Mg2Sc6N [Fm-3m] / PBEsol / B<sub>0</sub>: 66 GPa
La<sub>2</sub>PdCu [P4/mmm, #123] / optB88-vdW / B<sub>0</sub>: 63 GPa
Sc<sub>6</sub>RhP<sub>2</sub> [P-62m, #189] / PBEsol / B<sub>0</sub>: 96 GPa
WPtAl [P4/nmm] / EAM (force field) / B<sub>0</sub>: 135 GPa
VAl [P2<sub>1</sub>/m, #11] / PET-OMAD-S (machine-learned potential) / B<sub>0</sub>: 142 GPa
ordered Ta<sub>0.75</sub>Nb<sub>0.25</sub>Cr<sub>2</sub> [P-4m2, #115] / PBEsol / B<sub>0</sub>: 258 GPa
BaMgAg [I4/mmm, #139] / PBEsol / B<sub>0</sub>: 25 GPa
TaWAu<sub>8</sub> [Cmmm, #65] / PBEsol / B<sub>0</sub>: 195 GPa
Fr3Cs3H2Cl4 [C2/m] / PBEsol / B<sub>0</sub>: 12 GPa
ScMo<sub>2</sub>B<sub>4</sub> [Immm, #71] / PET-OMAD-S (machine-learned potential) / B<sub>0</sub>: 243 GPa
Sc2CH2 [P-3m1] / rVV10 / B<sub>0</sub>: 117 GPa
NbIrCoAl [F-43m, #216] / HSE06 / B<sub>0</sub>: 223 GPa
PdAuAgIn [I-4m2, #119] / HISS / B<sub>0</sub>: 125 GPa
Co5NiPt3 [P31m] / EAM (force field) / B<sub>0</sub>: 191 GPa
Mg<sub>2</sub>ZnC<sub>3</sub>N<sub>6</sub> [C2/m, #12] / PET-OMat-S (machine-learned potential) / B<sub>0</sub>: 93 GPa
ordered In<sub>0.25</sub>Ga<sub>0.75</sub>Sb<sub>0.5</sub>As<sub>0.5</sub> [R3m, #160] / PBEsol / B<sub>0</sub>: 56 GPa